Pb5Ge3O8 [#8]; HSE06; crystal density: 7.735 g/cm³; mean nearest-neighbour distance: 2.081 Å; length of lattice vector a: 10.84 Å; unit-cell parameter b: 9.126 Å; length of lattice vector c: 7.917 Å; β angle of the conventional unit cell: 130.8 °
V2CoNi3 [#123]; HSE06 (remark: doubtful: the cell isn't fully relaxed); net magnetic moment μ: 0.43 Bohr magnetons per atom
Zn3BeN2O [#123]; PBEsol; elastic modulus C33: 267.0 GPa; elastic modulus C44: 30.69 GPa; Poisson's ratio (Voigt–Reuss–Hill average): 0.368; longitudinal sound speed in the polycrystalline material: 5.994 km s⁻¹; S-wave velocity of the polycrystalline material: 2.742 km s⁻¹; Debye temperature from elastic constants: 426.7 K
Ti5NbCo6 [#71]; r2SCAN; Debye temperature from elastic constants: 369.8 K